Computed values

a-GeTeSe (atomic ratio Ge:Te:Se = 47:27:26) by r2SCAN with HSE06's shift (remark: a learned potential made the glass) => refractive index at a wavelength of 1550 nm 4.070
a-SiS (atomic ratio Si:S = 23:77) by r2SCAN with HSE06's shift (remark: a learned potential made the glass) => refractive index at a wavelength of 1550 nm 1.853
a-SiSeS (atomic ratio Si:Se:S = 25:54:21) by r2SCAN with HSE06's shift (remark: a learned potential made the glass) => refractive index at a wavelength of 1550 nm 2.103
a-Si5Se2S3 by r2SCAN with HSE06's shift (remark: a learned potential made the glass) => refractive index at a wavelength of 1550 nm 2.403
a-SbSeS (atomic ratio Sb:Se:S = 5:61:34) by r2SCAN with HSE06's shift (remark: a learned potential made the glass) => refractive index at a wavelength of 1550 nm 2.545
a-SbTe (atomic ratio Sb:Te = 34:66) by r2SCAN with HSE06's shift (remark: a learned potential made the glass) => refractive index at a wavelength of 1550 nm 5.116
amorphous Ge28Ga19Se53 by r2SCAN with HSE06's shift (remark: a learned potential made the glass) => refractive index at a wavelength of 1550 nm 3.127
amorphous Ge16Se55S18Te11 by r2SCAN with HSE06's shift (remark: a learned potential made the glass) => refractive index at a wavelength of 1550 nm 2.629
amorphous Ge5S71Se19Te5 by r2SCAN with HSE06's shift (remark: a learned potential made the glass) => refractive index at a wavelength of 1550 nm 2.250
a-GeSeS (atomic ratio Ge:Se:S = 32:32:36) by r2SCAN with HSE06's shift (remark: a learned potential made the glass) => refractive index at a wavelength of 1550 nm 2.212
a-GeAsTe (atomic ratio Ge:As:Te = 17:8:75) by r2SCAN with HSE06's shift (remark: a learned potential made the glass) => refractive index at a wavelength of 1550 nm 4.303
a-GeAsSe (atomic ratio Ge:As:Se = 26:15:59) by r2SCAN with HSE06's shift (remark: a learned potential made the glass) => refractive index at a wavelength of 1550 nm 2.680
a-GaGeSiTe (atomic ratio Ga:Ge:Si:Te = 22:17:29:32) by r2SCAN with HSE06's shift (remark: a learned potential made the glass) => refractive index at a wavelength of 1550 nm 4.276
a-PSe (atomic ratio P:Se = 11:89) by r2SCAN with HSE06's shift (remark: a learned potential made the glass) => refractive index at a wavelength of 1550 nm 2.643
a-GeSbS (atomic ratio Ge:Sb:S = 38:7:55) by r2SCAN with HSE06's shift (remark: a learned potential made the glass) => refractive index at a wavelength of 1550 nm 2.773
a-GaAsSe (atomic ratio Ga:As:Se = 14:26:60) by r2SCAN with HSE06's shift (remark: a learned potential made the glass) => refractive index at a wavelength of 1550 nm 2.823